Calculated properties

With r2SCAN meta-GGA, we obtain for an O atom (bonded to 1 In and 3 Zn; 2.37 Å from the defect) at an O vacancy holding one H (charge -1; as H on metal; the missing O was bonded to 1 In, 1 Ga and 2 Zn; nearest metals Zn at 1.9 Å, Ga at 1.9 Å, In at 2.3 Å, Zn at 2.4 Å and Ga at 3.5 Å) in amorphous InGaZnO4 of low density (5.53 g/cm³) (remark: such values missed their lab check; a learned potential made the glass; it may ionize in a larger cell; metals trap two of the electrons, and in HSE06 such forms are almost never as stable as charge +1; the sign means little, as η is near 1) a quadrupole coupling C_Q of ¹⁷O of 0.71 MHz and a field-gradient asymmetry η of 0.90.
Calculations on an O atom (bonded to 3 In; 2.67 Å from the defect) at interstitial H (charge -1; as a hydroxyl; nearest metals Ga at 2.4 Å, In at 2.7 Å, In at 2.7 Å, In at 2.8 Å and In at 2.8 Å) in amorphous In-Ga-Zn oxide (In:Ga:Zn = 2:1:1) with HSE06 on r2SCAN geometries (remark: such values missed their lab check; a learned potential made the glass; metals trap two of the electrons, and in HSE06 such forms are almost never as stable as charge +1) yield a quadrupole coupling C_Q of ¹⁷O of 4.88 MHz.
With LAK on r2SCAN geometries, we obtain for an O atom (bonded to 1 In and 2 Ga; 2.95 Å from the defect) at an O vacancy holding one H (charge -1; as H on metal; the missing O was bonded to 2 In, 1 Ga and 1 Zn; nearest metals Ga at 1.8 Å, In at 1.9 Å, Zn at 2.6 Å, In at 3.0 Å and Ga at 3.6 Å) in amorphous phase of In-Ga-Zn-O with 1:3:2 cation stoichiometry (remark: such values missed their lab check; a learned potential made the glass; it may ionize in a larger cell; metals trap two of the electrons, and in HSE06 such forms are almost never as stable as charge +1) a quadrupole coupling C_Q of ¹⁷O of 4.19 MHz.
Calculations on an O atom (bonded to 3 In and 1 Ga at 1.92 to 2.28 Å) in amorphous phase of In-Ga-Zn-O with 1:2:1 cation stoichiometry (defect-free, quenched sample 1) with LAK on r2SCAN geometries (remark: such values missed their lab check; a learned potential made the glass) yield a quadrupole coupling C_Q of ¹⁷O of -2.54 MHz.